DFT results

[ωB97M-V//ωB97X-D3(BJ)] the gas-phase dissociation 1,3-C4H6⁺ → CH2CHCCH2⁺ + H, parent molecule: 1,3-butadiene (remark: not checked against measurements): 0 K dissociation energy = 2.85 eV
[ωB97M-V//ωB97X-D3(BJ)] gas-phase dissociation MoCp2(OH)2⁻ (rearranged) → MoCp2(OH)⁻ + OH (remark: not checked against measurements; a ground state's spin is unsure): 0 K dissociation energy = 2.95 eV
[ωB97M-V//ωB97X-D3(BJ)] removal of one neutral fluorine atom from RuO3F⁺ in vacuum to leave RuO3⁺ (remark: not checked against measurements; the double hybrid and the other functionals disagree; unsure, as CCSD(T) disagrees): 0 K dissociation energy = 3.34 eV
[ωB97M-V//ωB97X-D3(BJ)] gas-phase dissociation GeCl3(NEtMe)⁺ → GeCl3 + NEtMe⁺ (rearranged) (remark: not checked against measurements; the ion is at best metastable): 0 K dissociation energy = -0.13 eV
[ωB97M-V//ωB97X-D3(BJ)] gas-phase elimination of an atomic chlorine anion from TaCl2Br⁻ to leave TaClBr (remark: not checked against measurements; a ground state's spin is unsure): 0 K dissociation energy = 2.74 eV
[ωB97M-V//ωB97X-D3(BJ)] the gas-phase dissociation NbOBr2⁺ → NbOBr⁺ + Br (remark: not checked against measurements): 0 K dissociation energy = 3.30 eV
[ωB97M-V//ωB97X-D3(BJ)] gas-phase dissociation c-C3F6O⁺ (rearranged) → C3F5O (SMILES FC(F)(F)[C]1OC1(F)F) + F⁺, parent molecule: hexafluoropropylene oxide (remark: not checked against measurements): 0 K dissociation energy = 11.84 eV
[ωB97M-V//ωB97X-D3(BJ)] the gas-phase dissociation TiOF2⁺ → TiF2 + O⁺ (remark: not checked against measurements): 0 K dissociation energy = 8.81 eV
[ωB97M-V//ωB97X-D3(BJ)] gas-phase dissociation SnH3(OSiMe3)⁻ → SnH2(OSiMe3)⁻ + H (remark: not checked against measurements): 0 K dissociation energy = 0.94 eV
[ωB97M-V//ωB97X-D3(BJ)] the gas-phase dissociation Fe(CO)4(SMe2)⁻ (in loosely held pieces) → Fe(CO)3(SMe2)⁻ + CO (remark: not checked against measurements; the double hybrid and the other functionals disagree): 0 K dissociation energy = 1.24 eV
[ωB97M-V//ωB97X-D3(BJ)] gas-phase dissociation OSiMe3⁺ (rearranged) → Si(O)Me2⁺ + CH3, parent molecule: trimethylsiloxyl radical (remark: not checked against measurements): 0 K dissociation energy = 4.54 eV
[ωB97M-V//ωB97X-D3(BJ)] gas-phase dissociation InH2(NMe3)⁻ → InH(NMe3) + H⁻ (remark: not checked against measurements): 0 K dissociation energy = 1.83 eV
[ωB97M-V//ωB97X-D3(BJ)] the gas-phase dissociation Ta(NtBu)Cl⁻ → TaCl⁻ + NtBu (remark: not checked against measurements; includes a large, rough spin-orbit shift): 0 K dissociation energy = 6.40 eV
[ωB97M-V//ωB97X-D3(BJ)] gas-phase dissociation Ge(CH2SiMe3)Cl3⁺ → GeCl3 + CH2SiMe3⁺ (rearranged) (remark: not checked against measurements): 0 K dissociation energy = 0.21 eV
[ωB97M-V//ωB97X-D3(BJ)] gas-phase dissociation n-C4F9⁺ → n-C3F7⁺ + CF2, parent molecule: nonafluorobutyl radical (remark: not checked against measurements): 0 K dissociation energy = 2.34 eV
[ωB97M-V//ωB97X-D3(BJ)] the gas-phase dissociation Al(PH3)⁺ → Al⁺ + PH3 (remark: not checked against measurements): 0 K dissociation energy = 0.73 eV
[ωB97M-V//ωB97X-D3(BJ)] gas-phase dissociation AlH2(OMe)⁻ → AlH(OMe)⁻ + H (remark: not checked against measurements): 0 K dissociation energy = 2.44 eV
[ωB97M-V//ωB97X-D3(BJ)] the gas-phase dissociation SiMe2(tBu)⁻ → SiMe(tBu)⁻ + CH3 (remark: not checked against measurements): 0 K dissociation energy = 3.17 eV
[ωB97M-V//ωB97X-D3(BJ)] gas-phase dissociation MoCl4(NCMe)2⁺ → MoCl3(NCMe)2 + Cl⁺, NCMe: acetonitrile (remark: not checked against measurements): 0 K dissociation energy = 8.24 eV
[ωB97M-V//ωB97X-D3(BJ)] the gas-phase dissociation TiF2(NH3)⁻ → TiF(NH3)⁻ + F (remark: not checked against measurements; spin-contaminated): 0 K dissociation energy = 6.44 eV
[ωB97M-V//ωB97X-D3(BJ)] gas-phase dissociation Ta(NtBu)F⁺ → Ta(NtBu) + F⁺ (remark: not checked against measurements): 0 K dissociation energy = 16.38 eV
[ωB97M-V//ωB97X-D3(BJ)] OH⁻ + Sn(OH) fragmentation channel of gas-phase Sn(OH)2⁻ (remark: not checked against measurements): 0 K dissociation energy = 2.89 eV
[ωB97M-V//ωB97X-D3(BJ)] removal of one neutral chlorine atom from AlCl2(OH)⁺ in vacuum to leave AlCl(OH)⁺ (remark: not checked against measurements): 0 K dissociation energy = 1.34 eV